First-principles data

LuOBr [P4/nmm] by HSE06+D3(BJ) → calculated electronic band gap 5.42 eV
ordered Cd<sub>0.5</sub>Zn<sub>0.5</sub>O [Pmc2<sub>1</sub>, orthorhombic] by hybrid DFT (HSE06) → calculated electronic band gap 1.58 eV
α′-gallium sesquisulfide [Cc, monoclinic], -1.5% strain along [010], no Poisson relaxation by M11 → calculated electronic band gap 7.85 eV; vs experiment: unstrained Ga2S3 (Cc): band gap = 3.2 eV
ScAl2Ga2N5 [R3m] by DFT (LDA) → calculated electronic band gap 2.53 eV
IrPdCuAl [F-43m, cubic], uniaxially strained by -1% along [110] by LAK → calculated electronic band gap 0.00 eV
SiC (silicon carbide) [Imm2, orthorhombic] by PBE0 → calculated electronic band gap 1.90 eV; vs experiment: SiC (hexagonal, P63mc): band gap = 3.0 eV (300 K)
Hg<sub>2</sub>ZnSSe<sub>2</sub> [Cm, monoclinic] by DFT (PBEsol) → calculated electronic band gap 0.00 eV
SrCuBiS<sub>3</sub> [Cmcm, orthorhombic] by M05-2X → calculated electronic band gap 4.61 eV
HgZnSTe [I2<sub>1</sub>2<sub>1</sub>2<sub>1</sub>, orthorhombic], uniaxially strained by +1.5% along [001] by vdW-DF3-opt2 (remark: doubtful: the gap is so narrow that the bands may be crossed or inverted) → calculated electronic band gap 0.08 eV
BaHgAsH [P4/nmm, tetragonal], -1.5% biaxial strain in (001), no Poisson relaxation by DFT (LDA) → calculated electronic band gap 0.00 eV
CsAuICl [Cm, monoclinic] by evGW@r2SCAN → calculated electronic band gap 6.83 eV
NiC<sub>2</sub>N<sub>2</sub>SeS [Cm, monoclinic] by hybrid DFT (HSE06) → calculated electronic band gap 2.32 eV
Y<sub>2</sub>TeH<sub>4</sub> [R-3m, rhombohedral], lattice fixed to that of La<sub>2</sub>TeH<sub>4</sub> by hybrid DFT (HSE06) → calculated electronic band gap 1.96 eV
MgAs<sub>2</sub> [I4<sub>1</sub>22, tetragonal], +1.8% shear deformation between [110] and [001] by DSH → calculated electronic band gap 1.54 eV
K4Na2AsSb [P-6m2] by DFT (r2SCAN) → calculated electronic band gap 0.67 eV
LiFeZr2O6 [R3] by evGW0@r2SCAN → calculated electronic band gap 4.69 eV